epsilon-ditungsten carbide, (11-20) biaxial strain, ε = -2% by DFT-PBEsol => electronic DOS in a window of about ±0.2 eV centered on the Fermi energy 0.548 states/eV per atom, E_strain 20.92 meV atom⁻¹, average in-plane stress (σxx + σyy)/2 (tensile > 0) -13.47 GPa
orthorhombic MgTiCdGa (space group Pmmm, orthorhombic), (010) biaxial strain, ε = -1.5% by DFT (LDA) => electronic DOS in a window of about ±0.2 eV centered on the Fermi energy 0.465 states/eV per atom, average vF 4.288 10⁵ m/s, E_strain 4.414 meV atom⁻¹, average in-plane stress (σxx + σyy)/2 (tensile > 0) -2.903 GPa
tetragonal LaZnAl2Si (space group I4mm, tetragonal) by optB86b-vdW => electronic DOS in a window of about ±0.2 eV centered on the Fermi energy 0.497 states/eV per atom
orthorhombic CaYCu2Ga4 (space group Amm2, orthorhombic) by DFT-r2SCAN => electronic DOS in a window of about ±0.2 eV centered on the Fermi energy 0.272 states/eV per atom
rhombohedral WHf2Si2C5 (space group R3m, rhombohedral) by DFT-PBEsol => electronic DOS in a window of about ±0.2 eV centered on the Fermi energy 0.260 states/eV per atom
monoclinic B5N3As2 (space group Cm, monoclinic) by DFT-PBEsol => electronic DOS in a window of about ±0.2 eV centered on the Fermi energy 0.038 states/eV per atom
In4GaSb5 (space group R-3m), at 1 GPa by EV93 => electronic DOS in a window of about ±0.2 eV centered on the Fermi energy 0.581 states/eV per atom
Sn5C3Ge2 (space group P3m1) by WC => electronic DOS in a window of about ±0.2 eV centered on the Fermi energy 0.165 states/eV per atom
tetragonal MnRh5Cu2 (space group I4/mmm, tetragonal), (100) biaxial strain, ε = +1.6% by DFT-PBEsol => electronic DOS in a window of about ±0.2 eV centered on the Fermi energy 1.016 states/eV per atom, spin polarization ratio near the Fermi energy 25.44 %, max. atomic spin moment ms 2.494 μB, E_strain 6.836 meV atom⁻¹, average in-plane stress (σxx + σyy)/2 (tensile > 0) 5.033 GPa
trigonal LiNa2F6 (space group P321, trigonal) by DFT-r2SCAN => electronic DOS in a window of about ±0.2 eV centered on the Fermi energy 1.693 states/eV per atom
tetragonal YCr2Ga2 (space group I4/mmm, tetragonal) by MS1 => electronic DOS in a window of about ±0.2 eV centered on the Fermi energy 0.568 states/eV per atom, max. atomic spin moment ms 3.141 μB
monoclinic Ag2In (space group C2/m, monoclinic) by DFT-PBEsol => electronic DOS in a window of about ±0.2 eV centered on the Fermi energy 0.262 states/eV per atom
Mo3Mg (space group Pm-3n) by DFT-r2SCAN => electronic DOS in a window of about ±0.2 eV centered on the Fermi energy 0.772 states/eV per atom, shear modulus (VRH average) 82.58 GPa, aggregate Young's modulus Y (VRH) 217.7 GPa, elastic stiffness coefficient c11 366.0 GPa, elastic stiffness coefficient c12 116.1 GPa, elastic stiffness coefficient c44 62.21 GPa
tetragonal Ba4Mg3Zn (space group P4/mmm, tetragonal), (001) biaxial strain, ε = +1.2% by r²SCAN+SOC => electronic DOS in a window of about ±0.2 eV centered on the Fermi energy 0.801 states/eV per atom, E_strain 0.780 meV atom⁻¹, average in-plane stress (σxx + σyy)/2 (tensile > 0) 0.258 GPa
rock-salt HfN (space group Fm-3m) by LAK => electronic DOS in a window of about ±0.2 eV centered on the Fermi energy 0.301 states/eV per atom, average vF 10.91 10⁵ m/s
monoclinic Ni4Ag3In3 (space group P2/m, monoclinic) by DFT-r2SCAN => electronic DOS in a window of about ±0.2 eV centered on the Fermi energy 0.546 states/eV per atom, shear modulus (VRH average) 30.80 GPa, aggregate Young's modulus Y (VRH) 84.56 GPa, ν_VRH 0.373, longitudinal wave velocity of the polycrystalline aggregate 4.113 km s⁻¹, transverse elastic wave velocity in the polycrystal 1.853 km s⁻¹
cubic Ge7C (space group P-43m, cubic), (111) biaxial strain, ε = +1.6% by GFN1-xTB (tight binding) => electronic DOS in a window of about ±0.2 eV centered on the Fermi energy 0.099 states/eV per atom, E_strain 4.960 meV atom⁻¹, average in-plane stress (σxx + σyy)/2 (tensile > 0) 2.281 GPa
rhombohedral Fe3NiS6 (space group R-3, rhombohedral) by N12 => electronic DOS in a window of about ±0.2 eV centered on the Fermi energy 0.925 states/eV per atom, spin polarization ratio near the Fermi energy -35.21 %, max. atomic spin moment ms 0.552 μB
cubic Pb3GeO (space group Pm-3m, cubic) by DFT-HSE06 (remark: doubtful) => electronic DOS in a window of about ±0.2 eV centered on the Fermi energy 0.227 states/eV per atom
NbPdTe4 (space group Cm) by r²SCAN+rVV10 => electronic DOS in a window of about ±0.2 eV centered on the Fermi energy 0.551 states/eV per atom
Ti2Fe2Rh2ZnAl (space group P-4m2) by BEEF-vdW => electronic DOS in a window of about ±0.2 eV centered on the Fermi energy 0.874 states/eV per atom, spin polarization ratio near the Fermi energy -31.84 %, max. atomic spin moment ms 0.246 μB
monoclinic Ca2La2Pd2CuAg (space group Cm, monoclinic), under 1.5 GPa pressure by MS-B86bl => electronic DOS in a window of about ±0.2 eV centered on the Fermi energy 0.663 states/eV per atom
rhombohedral TiMo2Ni (space group R-3m, rhombohedral) by optB88-vdW => electronic DOS in a window of about ±0.2 eV centered on the Fermi energy 1.318 states/eV per atom, average vF 2.709 10⁵ m/s
Au5Si (space group Amm2) by v2-sregTM => electronic DOS in a window of about ±0.2 eV centered on the Fermi energy 0.301 states/eV per atom